Relaxed structures from a DFT study of S on C's site at the 90° Shockley partial in C (Fd-3m)

They can include metastable forms and reference structures, such as a clean host or a free molecule. Learned potentials proposed many of the starting structures, and made any amorphous part.

The defect in the dipole's cell (C575S, charge +1, net moment 1 μB), relaxed in r2SCAN:
576
Lattice="12.3639 -12.4029 0.0097 13.8274 12.4029 -0.0127 0 0 10.0687" pbc="T T T"
C 12.924 -10.569 0.014
C 14.336 -10.036 0.016
C 9.91 -8.524 0.01
C 14.277 -8.493 0.013
C 11.362 -7.993 0.011
C 15.7 -7.961 0.01
C 6.917 -6.466 0.01
C 11.338 -6.441 0.01
C 15.688 -6.436 0.01
C 12.797 -5.926 0.011
C 17.129 -5.932 0.005
C 12.816 -4.381 0.012
C 17.147 -4.415 0.014
C 14.282 -3.874 0.012
C 18.599 -3.946 0.031
C 5.402 -3.849 0.003
C 9.895 -3.844 0.007
C 9.957 -2.289 0.011
C 14.346 -2.331 0.014
C 2.362 -1.814 0.014
C 11.474 -1.79 0.011
C 15.812 -1.833 0.017
C 15.914 -0.282 0.019
C 2.197 -0.246 0.031
C 11.622 -0.244 0.022
C 0.71 0.265 0.013
C 4.98 0.317 0.046
C 13.104 0.262 0.012
C 13.245 1.808 0.011
C 17.641 1.77 0.017
C 22.374 1.76 0.002
C 4.833 1.892 0.007
C 8.996 1.929 0.02
C 19.249 2.215 0.032
C 14.732 2.32 0.01
C 23.811 2.329 0
C 10.428 2.376 0.009
C 19.26 3.809 0.011
C 10.485 3.901 0.006
C 14.811 3.864 0.007
C 20.754 4.345 0.002
C 11.931 4.396 0.005
C 16.296 4.372 0.007
C 7.64 5.945 -0.001
C 11.956 5.927 0.002
C 16.316 5.926 0.003
C 9.082 6.434 0.01
C 13.401 6.442 0
C 17.788 6.443 0.003
C 9.082 7.942 0.021
C 13.385 7.983 -0.003
C 17.768 8.01 -0.003
C 10.508 8.459 -0.006
C 14.823 8.507 -0.003
C 14.76 10.053 -0.005
C 18.644 -2.429 0.055
C 20.083 -1.946 0.102
C 17.354 0.245 0.095
C 8.773 0.446 0.176
C 20.399 -0.464 0.376
C 7.272 0.457 0.844
C 21.905 -0.45 1.078
C 6.945 1.944 1.14
C 7.661 -3.815 1.234
C 7.673 -2.234 1.205
C 24.749 0.245 1.244
C 5.481 4.457 1.233
C 12.596 10.032 1.248
C 10.752 -10.588 1.266
C 12.176 -10.051 1.27
C 12.107 -8.505 1.269
C 16.424 -8.47 1.263
C 9.147 -8.029 1.268
C 13.544 -7.982 1.27
C 9.127 -6.452 1.265
C 13.524 -6.44 1.269
C 17.842 -6.441 1.258
C 19.287 -5.962 1.269
C 6.178 -5.94 1.269
C 10.601 -5.928 1.269
C 14.969 -5.926 1.269
C 19.296 -4.466 1.283
C 10.616 -4.367 1.269
C 14.989 -4.392 1.27
C 6.169 -4.348 1.259
C 20.726 -3.973 1.31
C 12.1 -3.862 1.271
C 16.441 -3.896 1.271
C 20.726 -2.476 1.342
C 16.497 -2.359 1.274
C 3.131 -2.321 1.274
C 12.166 -2.315 1.274
C 17.945 -1.885 1.283
C 22.123 -1.945 1.252
C 4.59 -1.761 1.282
C 13.652 -1.808 1.274
C 9.261 -1.741 1.252
C 13.771 -0.261 1.277
C 18.059 -0.316 1.279
C 4.437 -0.199 1.343
C 9.512 -0.191 1.315
C 15.243 0.246 1.277
C 2.893 0.293 1.303
C 10.968 0.282 1.288
C 19.898 1.693 1.326
C 11.097 1.831 1.273
C 15.423 1.795 1.273
C 2.713 1.855 1.268
C 21.538 2.217 1.263
C 12.56 2.331 1.271
C 16.953 2.305 1.281
C 4.1 2.403 1.26
C 8.325 2.474 1.25
C 21.491 3.815 1.258
C 12.633 3.873 1.265
C 17.021 3.85 1.271
C 8.346 3.959 1.259
C 18.524 4.339 1.274
C 9.785 4.424 1.263
C 14.099 4.383 1.264
C 9.802 5.934 1.267
C 14.124 5.928 1.26
C 18.532 5.924 1.263
C 11.238 6.439 1.261
C 15.585 6.445 1.26
C 11.228 7.964 1.258
C 15.567 7.997 1.257
C 12.652 8.492 1.254
C 17.022 8.528 1.257
C 14.007 10.567 1.251
C 13.859 12.138 1.252
C 19.54 0.159 1.444
C 7.369 -0.159 2.318
C 22.5 0.197 2.43
C 6.205 2.47 2.437
C 12.927 -10.568 2.529
C 14.337 -10.034 2.533
C 9.906 -8.529 2.524
C 14.277 -8.494 2.529
C 11.36 -7.996 2.526
C 15.7 -7.968 2.526
C 6.918 -6.466 2.526
C 11.337 -6.443 2.527
C 15.686 -6.442 2.526
C 8.391 -5.926 2.52
C 12.797 -5.927 2.528
C 17.123 -5.94 2.521
C 12.817 -4.382 2.529
C 17.137 -4.429 2.528
C 8.394 -4.341 2.512
C 18.577 -3.965 2.531
C 14.282 -3.874 2.529
C 5.433 -3.819 2.523
C 9.89 -3.838 2.528
C 18.595 -2.479 2.542
C 22.831 -2.408 2.518
C 9.941 -2.279 2.534
C 14.348 -2.332 2.53
C 5.391 -2.22 2.515
C 2.354 -1.816 2.527
C 11.466 -1.787 2.538
C 15.811 -1.834 2.529
C 7.019 -1.699 2.452
C 15.928 -0.284 2.524
C 24.044 -0.295 2.473
C 2.192 -0.246 2.536
C 17.392 0.192 2.51
C 0.715 0.265 2.519
C 13.101 0.263 2.544
C 17.65 1.746 2.547
C 13.246 1.809 2.532
C 22.34 1.759 2.494
C 4.808 1.942 2.526
C 8.964 1.877 2.519
C 14.734 2.32 2.53
C 23.8 2.32 2.505
C 10.413 2.353 2.527
C 19.261 3.813 2.548
C 10.476 3.89 2.523
C 14.812 3.866 2.524
C 6.202 3.965 2.474
C 20.755 4.345 2.522
C 11.928 4.389 2.522
C 16.298 4.376 2.525
C 7.632 4.452 2.511
C 11.953 5.923 2.519
C 16.319 5.932 2.52
C 7.641 5.95 2.522
C 9.084 6.434 2.529
C 13.399 6.44 2.518
C 17.796 6.451 2.519
C 9.083 7.938 2.54
C 13.384 7.981 2.513
C 17.779 8.027 2.514
C 10.504 8.466 2.519
C 14.821 8.505 2.513
C 14.756 10.051 2.51
C 11.856 10.545 2.501
C 19.979 -1.948 2.635
C 11.612 -0.243 2.555
C 8.819 0.317 2.556
C 19.247 2.232 2.577
C 5.029 0.445 2.698
C 19.655 -0.462 2.923
C 6.519 0.453 3.377
C 18.145 -0.447 3.626
C 21.958 -0.32 3.72
C 24.739 0.245 3.746
C 6.848 1.932 3.672
C 10.742 -10.59 3.778
C 12.172 -10.053 3.785
C 12.105 -8.507 3.786
C 16.423 -8.464 3.789
C 9.158 -8.011 3.784
C 13.542 -7.983 3.787
C 9.135 -6.445 3.781
C 13.523 -6.442 3.787
C 17.844 -6.439 3.777
C 19.286 -5.951 3.788
C 6.178 -5.941 3.784
C 10.605 -5.923 3.784
C 14.968 -5.928 3.786
C 6.17 -4.351 3.779
C 10.619 -4.366 3.785
C 14.988 -4.397 3.787
C 19.295 -4.448 3.796
C 20.73 -3.963 3.811
C 12.104 -3.861 3.787
C 16.436 -3.904 3.786
C 7.657 -3.816 3.77
C 20.723 -2.457 3.838
C 16.49 -2.378 3.787
C 3.122 -2.329 3.78
C 12.172 -2.316 3.79
C 7.665 -2.231 3.753
C 17.925 -1.93 3.774
C 22.099 -1.897 3.767
C 4.559 -1.762 3.778
C 13.661 -1.807 3.789
C 9.222 -1.742 3.812
C 13.793 -0.261 3.793
C 4.288 -0.192 3.84
C 15.279 0.245 3.783
C 2.843 0.287 3.805
C 10.917 0.288 3.824
C 20.13 1.723 3.844
C 11.087 1.832 3.792
C 15.435 1.793 3.787
C 2.708 1.859 3.786
C 12.557 2.33 3.787
C 16.956 2.295 3.784
C 21.586 2.291 3.783
C 4.1 2.419 3.787
C 8.289 2.393 3.761
C 17.023 3.849 3.782
C 21.525 3.847 3.777
C 8.329 3.921 3.768
C 12.632 3.873 3.782
C 9.775 4.405 3.779
C 14.099 4.383 3.781
C 18.523 4.351 3.789
C 5.484 4.454 3.753
C 9.796 5.923 3.781
C 14.124 5.927 3.777
C 18.531 5.928 3.78
C 11.237 6.432 3.776
C 15.584 6.445 3.776
C 11.229 7.957 3.772
C 15.565 7.995 3.772
C 12.652 8.491 3.77
C 17.017 8.524 3.772
C 12.597 10.035 3.763
C 14.009 10.568 3.766
C 13.863 12.137 3.756
C 9.365 -0.195 3.862
C 20.509 0.173 3.958
C 6.427 -0.178 4.831
C 12.924 -10.568 5.047
C 9.911 -8.524 5.044
C 14.277 -8.492 5.047
C 11.362 -7.993 5.045
C 15.701 -7.96 5.045
C 6.92 -6.463 5.044
C 11.339 -6.44 5.044
C 15.689 -6.434 5.044
C 8.394 -5.928 5.037
C 12.798 -5.925 5.045
C 17.13 -5.929 5.038
C 12.818 -4.379 5.046
C 17.149 -4.409 5.044
C 8.4 -4.35 5.028
C 14.286 -3.872 5.046
C 5.402 -3.848 5.037
C 9.896 -3.843 5.042
C 22.836 -2.424 5.022
C 5.343 -2.292 5.028
C 9.958 -2.289 5.046
C 14.354 -2.328 5.046
C 2.362 -1.814 5.048
C 11.475 -1.79 5.046
C 15.828 -1.831 5.04
C 6.796 -1.725 4.963
C 15.99 -0.288 5.012
C 24.094 -0.289 5.004
C 17.551 0.201 4.963
C 22.65 0.189 4.965
C 0.71 0.265 5.046
C 13.109 0.261 5.045
C 17.696 1.75 5.011
C 13.248 1.808 5.045
C 22.373 1.76 5.031
C 4.833 1.892 5.042
C 14.737 2.319 5.04
C 23.81 2.329 5.033
C 6.206 2.45 4.969
C 10.427 2.377 5.044
C 19.268 3.817 5.045
C 10.485 3.901 5.041
C 14.813 3.864 5.039
C 6.197 3.955 5.002
C 7.631 4.442 5.024
C 11.931 4.396 5.039
C 16.298 4.374 5.037
C 20.757 4.351 5.036
C 7.64 5.944 5.031
C 11.956 5.927 5.036
C 16.317 5.928 5.035
C 9.083 6.431 5.041
C 13.401 6.442 5.034
C 17.789 6.445 5.036
C 9.083 7.937 5.048
C 13.385 7.983 5.031
C 17.769 8.01 5.032
C 10.508 8.459 5.024
C 14.823 8.507 5.031
C 14.759 10.053 5.029
C 11.862 10.541 5.016
C 14.336 -10.036 5.05
C 18.596 -3.927 5.053
C 18.638 -2.397 5.06
C 20.084 -1.942 5.13
C 2.197 -0.246 5.065
C 11.624 -0.245 5.057
C 4.98 0.317 5.081
C 8.995 1.929 5.055
C 19.262 2.233 5.057
C 8.772 0.446 5.211
C 20.418 -0.46 5.384
C 7.272 0.457 5.879
C 21.912 -0.453 6.102
C 7.673 -2.234 6.239
C 6.944 1.944 6.175
C 10.752 -10.587 6.298
C 12.176 -10.051 6.304
C 12.108 -8.504 6.303
C 16.425 -8.469 6.297
C 9.149 -8.027 6.302
C 13.544 -7.981 6.304
C 9.129 -6.451 6.299
C 13.525 -6.439 6.304
C 17.843 -6.439 6.291
C 19.287 -5.959 6.299
C 6.179 -5.939 6.303
C 10.603 -5.926 6.303
C 14.972 -5.924 6.303
C 19.298 -4.461 6.307
C 10.617 -4.366 6.303
C 14.994 -4.389 6.304
C 6.17 -4.348 6.293
C 20.733 -3.984 6.332
C 12.103 -3.86 6.305
C 16.448 -3.891 6.303
C 7.662 -3.815 6.269
C 16.51 -2.352 6.302
C 3.131 -2.32 6.308
C 12.17 -2.314 6.308
C 17.963 -1.874 6.306
C 22.131 -1.95 6.278
C 4.59 -1.761 6.317
C 13.662 -1.806 6.304
C 9.261 -1.741 6.287
C 13.792 -0.262 6.297
C 18.119 -0.308 6.255
C 9.513 -0.191 6.349
C 15.288 0.248 6.279
C 24.748 0.245 6.273
C 2.892 0.293 6.337
C 10.969 0.282 6.322
C 19.919 1.702 6.348
C 11.098 1.832 6.306
C 15.44 1.794 6.291
C 2.713 1.856 6.302
C 21.543 2.22 6.295
C 12.561 2.331 6.303
C 16.969 2.302 6.281
C 4.1 2.404 6.294
C 8.325 2.474 6.285
C 21.495 3.819 6.291
C 12.634 3.873 6.299
C 17.027 3.85 6.29
C 8.346 3.959 6.293
C 18.528 4.343 6.304
C 9.785 4.424 6.297
C 14.1 4.383 6.297
C 5.481 4.458 6.267
C 9.802 5.934 6.3
C 14.125 5.928 6.294
C 18.534 5.926 6.296
C 11.239 6.439 6.294
C 15.585 6.445 6.293
C 11.229 7.964 6.29
C 15.567 7.997 6.291
C 12.652 8.492 6.288
C 17.022 8.528 6.291
C 12.596 10.032 6.28
C 14.006 10.567 6.284
C 13.859 12.138 6.283
C 20.741 -2.499 6.353
C 4.436 -0.199 6.377
C 19.597 0.161 6.439
C 7.369 -0.159 7.353
C 17.381 0.262 7.445
C 8.395 -4.341 7.546
C 5.391 -2.22 7.549
C 7.019 -1.699 7.486
C 15.937 -0.276 7.546
C 24.051 -0.294 7.505
C 22.52 0.197 7.464
C 22.347 1.759 7.528
C 23.803 2.321 7.539
C 6.205 2.47 7.471
C 6.202 3.966 7.508
C 7.632 4.453 7.544
C 13.384 7.981 7.548
C 17.779 8.027 7.548
C 14.821 8.505 7.548
C 14.756 10.051 7.544
C 11.859 10.545 7.534
C 12.927 -10.568 7.563
C 14.337 -10.034 7.568
C 9.907 -8.528 7.559
C 14.277 -8.493 7.563
C 11.361 -7.995 7.561
C 15.701 -7.967 7.56
C 6.918 -6.465 7.56
C 11.338 -6.442 7.561
C 15.688 -6.441 7.56
C 8.391 -5.925 7.555
C 12.799 -5.926 7.562
C 17.125 -5.938 7.555
C 12.819 -4.38 7.562
C 17.141 -4.425 7.56
C 18.586 -3.967 7.561
C 14.287 -3.872 7.562
C 5.433 -3.819 7.557
C 9.89 -3.837 7.562
C 18.622 -2.477 7.562
C 22.837 -2.409 7.551
C 9.941 -2.279 7.567
C 14.354 -2.328 7.562
C 20.033 -1.977 7.631
C 2.354 -1.816 7.561
C 11.469 -1.786 7.57
C 15.826 -1.828 7.558
C 2.191 -0.246 7.57
C 11.617 -0.243 7.584
C 0.714 0.265 7.552
C 8.82 0.317 7.59
C 13.112 0.263 7.569
C 13.25 1.808 7.561
C 17.648 1.784 7.556
C 4.808 1.942 7.561
C 8.964 1.878 7.553
C 19.256 2.236 7.599
C 14.74 2.318 7.555
C 10.413 2.353 7.561
C 19.264 3.816 7.579
C 10.477 3.89 7.557
C 14.814 3.864 7.555
C 20.757 4.347 7.556
C 11.928 4.389 7.556
C 16.3 4.372 7.553
C 11.953 5.923 7.553
C 16.32 5.929 7.552
C 7.641 5.952 7.554
C 9.085 6.433 7.563
C 13.399 6.44 7.552
C 17.796 6.45 7.553
C 9.086 7.936 7.572
C 10.507 8.464 7.553
C 5.029 0.446 7.732
C 19.88 -0.501 7.785
C 6.519 0.453 8.411
C 6.848 1.932 8.706
C 10.744 -10.59 8.813
C 12.173 -10.053 8.82
C 12.105 -8.506 8.82
C 16.423 -8.464 8.824
C 9.158 -8.011 8.819
C 13.543 -7.983 8.821
C 9.135 -6.445 8.815
C 13.523 -6.441 8.821
C 17.845 -6.439 8.811
C 19.288 -5.952 8.822
C 6.178 -5.942 8.819
C 10.605 -5.923 8.818
C 14.968 -5.929 8.82
C 19.299 -4.45 8.832
C 6.169 -4.352 8.813
C 10.619 -4.366 8.819
C 14.987 -4.397 8.822
C 20.736 -3.964 8.848
C 12.104 -3.861 8.821
C 16.436 -3.908 8.822
C 7.657 -3.817 8.804
C 16.485 -2.378 8.827
C 3.121 -2.33 8.814
C 12.172 -2.315 8.823
C 7.665 -2.231 8.787
C 17.945 -2.011 8.834
C 22.113 -1.9 8.807
C 4.559 -1.762 8.812
C 13.662 -1.807 8.821
C 9.223 -1.742 8.846
C 13.79 -0.26 8.822
S 18.269 -0.323 8.783
C 21.997 -0.319 8.768
C 24.741 0.245 8.783
C 2.842 0.287 8.839
C 15.268 0.251 8.817
C 11.089 1.832 8.825
C 15.427 1.796 8.819
C 2.708 1.859 8.82
C 12.559 2.329 8.819
C 16.941 2.301 8.82
C 21.59 2.289 8.817
C 4.1 2.419 8.821
C 8.29 2.393 8.795
C 21.524 3.845 8.812
C 8.329 3.922 8.803
C 12.633 3.872 8.815
C 17.019 3.851 8.817
C 18.521 4.346 8.824
C 9.775 4.406 8.814
C 14.099 4.382 8.814
C 5.484 4.455 8.788
C 9.796 5.925 8.817
C 14.124 5.926 8.811
C 18.53 5.926 8.814
C 11.237 6.432 8.811
C 15.584 6.442 8.81
C 11.229 7.957 8.807
C 15.565 7.993 8.806
C 12.652 8.491 8.805
C 17.017 8.523 8.806
C 12.597 10.035 8.798
C 14.009 10.568 8.801
C 13.863 12.138 8.791
C 20.738 -2.461 8.872
C 4.288 -0.192 8.874
C 9.367 -0.195 8.895
C 10.919 0.288 8.856
C 20.133 1.711 8.871
C 20.57 0.161 8.962
C 6.428 -0.178 9.865
C 6.796 -1.725 9.997
C 24.1 -0.289 10.047
C 22.659 0.19 10.014
C 6.206 2.45 10.003
C 6.198 3.955 10.037
C 8.393 -5.93 10.072
C 8.399 -4.351 10.062
C 22.836 -2.424 10.063
C 5.343 -2.292 10.062
C 7.631 4.442 10.059
C 11.863 10.541 10.055
